Calculated properties

Compound & Symmetry & Case & Method & Electron affinity [eV] \\
\hline
tetragonal Mg2SnGeP4(101) surface & I-4, No. 82 & top layer half a plane of P, then Mg, P and Sn, from the bulk band edges & r2SCAN meta-GGA & 3.09 \\
K3NS2O6·H2O & P-1 & (001) surface, ending in H over KO, from the bulk band edges & HSE06 hybrid DFT & 0.33 \\
CdZnTe2 & P-4m2 & (100) surface, ending in CdTe over ZnTe, from the bulk band edges & r2SCAN+rVV10 & 3.97 \\
cubic Sr6ZrO8(210) surface & Fm-3m, No. 225 & top layer O, then Sr2ZrO2, from the bulk band edges & r2SCAN meta-GGA & 0.56 \\